Calculated properties

With r²SCAN ΔSCF, we obtain for N on O's site next to Sn on Hf's site in monoclinic HfO2 (P21/c) (charge -1, on the O site with 4 Hf at 2.14 to 2.25 Å, atom: Sn with 6 O at 2.05 to 2.54 Å and 1 N at 2.06 Å, part of the defect) (remark: such values missed their lab check, which had only other elements) a Sn 3d core-level shift with respect to Sn_Hf in the 0 charge state of -0.62 eV, an initial-state contribution to the Sn 3d core-level shift relative to substitutional Sn on the Hf site in charge state 0 of -0.52 eV and a final-state screening term in ΔE<sub>B</sub>(Sn 3d) relative to Sn_Hf(q = 0) of -0.10 eV.

Calculations on lithium replacing zinc adjacent to tin replacing indium in indium gallium zinc oxide (InGaZnO<sub>4</sub>) (#10) (Ga and Zn ordered in rows, charge 0, on the In site with 6 O at 2.17 to 2.23 Å, atom: Sn with 6 O at 2.05 to 2.14 Å, part of the defect) with HSE06 ΔSCF on r²SCAN geometries (remark: such values missed their lab check, which had only other elements) yield a Sn 3d core-level shift with respect to Sn_Ga in the +1 charge state of -0.65 eV.

With r²SCAN ΔSCF, we obtain for magnesium replacing silicon adjacent to tin replacing silicon in α-quartz silicon(IV) oxide (#154) (charge -2, atom: Sn with 4 O at 1.87 to 1.96 Å, part of the defect) (remark: such values missed their lab check, which had only other elements) a Sn 3d core-level shift with respect to Sn_Si in the 0 charge state of -2.39 eV, an initial-state contribution to the Sn 3d core-level shift relative to substitutional Sn on the Si site in charge state 0 of -2.33 eV and a final-state screening term in ΔE<sub>B</sub>(Sn 3d) relative to Sn_Si(q = 0) of -0.06 eV.

Calculations on silver replacing tin in cassiterite (tin(IV) oxide) (charge +1, atom: Sn with 6 O at 2.05 to 2.08 Å, 3.2 Å from the defect) with PBEsol ΔSCF on r²SCAN geometries (remark: such values missed their lab check, which had only other elements) yield an E<sub>B</sub>(Sn 3d) − E<sub>B</sub>(Sn 3d, perfect crystal) of 0.23 eV.

Calculations on a substitutional boron impurity adjacent to a substitutional tin impurity in elemental silicon-I (charge -1, atom: Sn with 1 B at 2.29 Å and 3 Si at 2.56 Å, part of the defect) with PBEsol ΔSCF on r²SCAN geometries (remark: such values missed their lab check, which had only other elements; one k-point can split like atoms by about 0.3 eV) yield a Sn 3d core-level shift with respect to Sn_Si in the 0 charge state of -0.36 eV.

With PBEsol ΔSCF on r²SCAN geometries, we obtain for indium replacing zinc adjacent to tin replacing zinc in wurtzite zinc monoxide (charge +1, atom: Sn with 4 O at 2.06 to 2.20 Å, part of the defect) (remark: such values missed their lab check, which had only other elements; less sure, as charge may have moved towards the hole) a Sn 3d core-level shift with respect to Sn_Zn in the +2 charge state of -1.55 eV.

Calculations on a Sn atom (bonded to 5 O at 1.97 to 2.12 Å; 1.3 Å into the rutile SnO2 from the interface) in a stack of amorphous SiO2 on rutile SnO2(101) with PBEsol ΔSCF on HSE06 geometries (remark: atoms' shifts narrowly missed their lab check; one small model of the interface) yield a core-level Sn 3d binding-energy shift (relative to the mean line inside the rutile SnO2) of 0.77 eV, an initial-state part of the Sn 3d shift (relative to the mean line inside the rutile SnO2) of 0.77 eV and a final-state (screening) part of the Sn 3d shift (relative to the mean line inside the rutile SnO2) of 0.00 eV.

Calculations on Sn on In's site next to interstitial F in bixbyite In2O3 (Ia-3) (charge 0, on the In site with 6 O at 2.18 Å, atom: Sn with 6 O at 2.01 to 2.11 Å, part of the defect) with r²SCAN ΔSCF (remark: such values missed their lab check, which had only other elements) yield a Sn 3d core-level shift with respect to Sn_In in the +1 charge state of -0.44 eV, an initial-state contribution to the Sn 3d core-level shift relative to substitutional Sn on the In site in charge state +1 of -0.45 eV and a final-state screening term in ΔE<sub>B</sub>(Sn 3d) relative to Sn_In(q = +1) of 0.01 eV.

Calculations on a substitutional silicon impurity adjacent to a substitutional tin impurity in α-germanium (at the measured lattice, charge 0, atom: Sn with 1 Si at 2.55 Å and 3 Ge at 2.58 Å, part of the defect) with PBEsol ΔSCF on r²SCAN geometries (remark: such values missed their lab check, which had only other elements; one k-point can split like atoms by about 0.3 eV) yield a Sn 3d core-level shift with respect to Sn_Ge in the 0 charge state of 0.00 eV.

With PBEsol ΔSCF on r²SCAN geometries, we obtain for Sn on Ga's site next to interstitial H in wurtzite GaN (P63mc) (charge 0, atom: Sn with 1 H at 1.82 Å and 4 N at 2.08 to 2.11 Å, part of the defect) (remark: such values missed their lab check, which had only other elements) a Sn 3d core-level shift with respect to Sn_Ga in the +1 charge state of -0.95 eV.